When SiSe2 (P21/c) (at 300 K) is calculated with r²SCAN+rVV10, the κ-weighted median phonon group velocity for transport along the least conductive direction is 0.92 km/s and the median lifetime of phonons carrying heat along the worst-conducting direction is 13 ps.

When HfO5Te (C2/c) (at 300 K) is calculated with DFT-r2SCAN, the median heat-carrier speed in the most thermally conductive direction is 4.7 km/s and the median lifetime of heat-carrying phonons along the direction of highest thermal conductivity is 7.5 ps.